DFT results

Within rVV10, fcc Rn (initially FCC) is found to have a ν_VRH of 0.291.
antifluorite lithium telluride (Fm-3m) was studied in r2SCAN meta-GGA, where its ν_VRH equals 0.205, its longitudinal wave velocity of the polycrystalline aggregate equals 3.959 km s⁻¹, its polycrystalline shear wave velocity equals 2.413 km s⁻¹ and its Debye temperature from elastic constants equals 277.9 K.
Sc3InO (Pm-3m) was studied in DFT (PBEsol), where its ν_VRH equals 0.234, its longitudinal wave velocity of the polycrystalline aggregate equals 6.228 km s⁻¹, its polycrystalline shear wave velocity equals 3.668 km s⁻¹ and its Debye temperature from elastic constants equals 470.7 K.
Within HSE06 hybrid DFT, TiCu4Cd (F-43m) is found to have a ν_VRH of 0.303, a longitudinal wave velocity of the polycrystalline aggregate of 4.924 km s⁻¹, a polycrystalline shear wave velocity of 2.619 km s⁻¹ and a Debye temperature from elastic constants of 362.6 K.
Within HSE06 hybrid DFT, LiBC4N4 (lithium tetracyanoborate) (P-43m) is found to have a ν_VRH of 0.390, a longitudinal wave velocity of the polycrystalline aggregate of 5.574 km s⁻¹, a polycrystalline shear wave velocity of 2.366 km s⁻¹ and a Debye temperature from elastic constants of 311.7 K.
AuSbAs (P213) was studied in r2SCAN meta-GGA, where its ν_VRH equals 0.346, its longitudinal wave velocity of the polycrystalline aggregate equals 3.709 km s⁻¹, its polycrystalline shear wave velocity equals 1.797 km s⁻¹ and its Debye temperature from elastic constants equals 212.0 K.
RuIr3 (Pm-3m) (on the lattice of FeIr3) was studied in DFT (PBEsol), where its ν_VRH equals 0.247, its longitudinal wave velocity of the polycrystalline aggregate equals 6.463 km s⁻¹, its polycrystalline shear wave velocity equals 3.748 km s⁻¹ and its Debye temperature from elastic constants equals 524.3 K.
LiBa2O6Br (Fm-3m) was studied in DFT (PBEsol), where its ν_VRH equals 0.276, its longitudinal wave velocity of the polycrystalline aggregate equals 5.129 km s⁻¹, its polycrystalline shear wave velocity equals 2.852 km s⁻¹ and its Debye temperature from elastic constants equals 403.8 K.
Within rev-vdW-DF2, RuSe2 (ruthenium diselenide) (Pa-3) is found to have a ν_VRH of 0.231, a longitudinal wave velocity of the polycrystalline aggregate of 5.837 km s⁻¹, a polycrystalline shear wave velocity of 3.450 km s⁻¹ and a Debye temperature from elastic constants of 435.8 K.
Within HSE06 hybrid DFT, GeN (Pnnm) is found to have a ν_VRH of 0.186, a longitudinal wave velocity of the polycrystalline aggregate of 5.931 km s⁻¹, a polycrystalline shear wave velocity of 3.684 km s⁻¹ and a Debye temperature from elastic constants of 495.5 K.
Co3RhAl4 (Im-3m) was studied in r2SCAN meta-GGA, where its ν_VRH equals 0.233, its longitudinal wave velocity of the polycrystalline aggregate equals 7.429 km s⁻¹, its polycrystalline shear wave velocity equals 4.381 km s⁻¹ and its Debye temperature from elastic constants equals 634.8 K.
TiSb (titanium monoantimonide) (P213) was studied in DFT (PBEsol), where its ν_VRH equals 0.264, its longitudinal wave velocity of the polycrystalline aggregate equals 5.231 km s⁻¹, its polycrystalline shear wave velocity equals 2.962 km s⁻¹ and its Debye temperature from elastic constants equals 367.2 K.
Within DFT (PBEsol), Pd7Pb (Fm-3m) is found to have a ν_VRH of 0.387, a longitudinal wave velocity of the polycrystalline aggregate of 4.338 km s⁻¹, a polycrystalline shear wave velocity of 1.864 km s⁻¹ and a Debye temperature from elastic constants of 251.7 K.
Within r2SCAN meta-GGA, LaPd5 (F-43m) is found to have a ν_VRH of 0.381, a longitudinal wave velocity of the polycrystalline aggregate of 4.175 km s⁻¹, a polycrystalline shear wave velocity of 1.832 km s⁻¹ and a Debye temperature from elastic constants of 234.9 K.
Ta3Pd (Pm-3n) was studied in HSE06 hybrid DFT, where its ν_VRH equals 0.305, its longitudinal wave velocity of the polycrystalline aggregate equals 4.759 km s⁻¹, its polycrystalline shear wave velocity equals 2.521 km s⁻¹ and its Debye temperature from elastic constants equals 324.9 K.
Nb6MnTl (Pm-3) was studied in DFT (PBEsol), where its ν_VRH equals 0.319, its longitudinal wave velocity of the polycrystalline aggregate equals 5.454 km s⁻¹, its polycrystalline shear wave velocity equals 2.810 km s⁻¹ and its Debye temperature from elastic constants equals 363.3 K.